{"compound": "amorphous InGaZnO4 of low density (4.75 g/cm³)", "system": "O atom (bonded to 2 In and 1 Ga; 3.42 Å from the defect) at an O vacancy (charge +2; the missing O was bonded to 3 In and 1 Ga; nearest metals In at 2.0 Å, In at 2.2 Å, Ga at 2.4 Å, In at 2.8 Å and Zn at 3.6 Å)", "method": "r2SCAN meta-GGA", "remark": "not checked against measurements; a learned potential made the glass; includes a lasting rearrangement of the glass; without the cell's charged background, about 0.2 eV higher per unit of positive charge; with the core hole its sign may differ", "initial-state O 1s binding energy relative to the average for oxygen in the defect-free film [eV]": 0.24, "change in the atom's initial-state O 1s binding energy on introducing the defect [eV]": 0.41}
{"compound": "non-crystalline Ga-Zn oxide of metal composition Ga:Zn = 5:1", "system": "O atom (bonded to 2 Ga and 1 Zn; 2.87 Å from the defect) at two interstitial H from a split H2 (charge 0; as one H on metal and a hydroxyl; the metals nearest to either H are Ga at 1.6 Å, Ga at 2.4 Å, Ga at 2.5 Å, Zn at 2.8 Å and Ga at 3.0 Å)", "method": "r2SCAN meta-GGA", "remark": "not checked against measurements; a learned potential made the glass; with the core hole its sign may differ", "initial-state O 1s binding energy relative to the average for oxygen in the defect-free film [eV]": 0.11, "change in the atom's initial-state O 1s binding energy on introducing the defect [eV]": 0.53}
{"compound": "non-crystalline Ga-Zn oxide of metal composition Ga:Zn = 1:1", "system": "O atom (neighbours Ga at 1.93 Å (which has 4 O), Zn at 2.00 Å (4 O), Zn at 2.04 Å (4 O), Ga at 2.14 Å (4 O); 2.56 Å from the defect) at an O vacancy holding one H (charge +1; as H on metal; the missing O was bonded to 3 Ga; nearest metals Ga at 1.9 Å, Ga at 2.4 Å, Ga at 2.8 Å, Zn at 2.9 Å and Zn at 3.4 Å)", "method": "r2SCAN meta-GGA", "remark": "not checked against measurements; a learned potential made the glass; without the cell's charged background, about 0.2 eV higher per unit of positive charge; with the core hole its sign may differ", "initial-state O 1s binding energy relative to the average for oxygen in the defect-free film [eV]": 0.65, "change in the atom's initial-state O 1s binding energy on introducing the defect [eV]": 0.49}
{"compound": "amorphous indium gallium zinc oxide with an atomic ratio of In:Ga:Zn = 1:4:1", "system": "O atom (bonded to 3 Ga; 2.45 Å from the defect) at an O vacancy holding two H (charge +2; as one H on metal and a hydroxyl; the missing O was bonded to 1 In, 1 Ga and 2 Zn; nearest metals Zn at 1.9 Å, Zn at 2.0 Å, Ga at 2.2 Å, In at 2.4 Å and Ga at 3.5 Å)", "method": "r2SCAN meta-GGA", "remark": "not checked against measurements; a learned potential made the glass; the structure isn't a minimum in HSE06; without the cell's charged background, about 0.2 eV higher per unit of positive charge; with the core hole its sign may differ", "initial-state O 1s binding energy relative to the average for oxygen in the defect-free film [eV]": 0.46, "change in the atom's initial-state O 1s binding energy on introducing the defect [eV]": 0.12}
{"compound": "amorphous Ga-Zn oxide (Ga:Zn = 2:1)", "system": "O atom (bonded to 1 Ga and 3 Zn; 2.84 Å from the defect) at an O vacancy with one H 3.5 Å away (charge -1; as H on metal; the missing O was bonded to 2 Ga and 1 Zn; the metals nearest to the vacant site are Ga at 1.3 Å, Ga at 1.8 Å, Zn at 2.1 Å, Ga at 3.2 Å and Ga at 3.5 Å)", "method": "r2SCAN meta-GGA", "remark": "not checked against measurements; a learned potential made the glass; metals trap two of the electrons; without the cell's charged background, about 0.2 eV higher per unit of positive charge; with the core hole its sign may differ", "initial-state O 1s binding energy relative to the average for oxygen in the defect-free film [eV]": 0.03, "change in the atom's initial-state O 1s binding energy on introducing the defect [eV]": -0.03}
{"compound": "non-crystalline In-Ga oxide of metal composition In:Ga = 2:1", "system": "O atom (bonded to 3 In and 1 Ga; 2.73 Å from the defect) at an O vacancy (charge 0; the missing O was bonded to 3 In; nearest metals In at 1.7 Å, In at 2.0 Å, In at 2.2 Å, In at 3.2 Å and In at 3.3 Å)", "method": "r2SCAN meta-GGA", "remark": "not checked against measurements; a learned potential made the glass; with the core hole its sign may differ", "initial-state O 1s binding energy relative to the average for oxygen in the defect-free film [eV]": 0.36, "change in the atom's initial-state O 1s binding energy on introducing the defect [eV]": 0.38}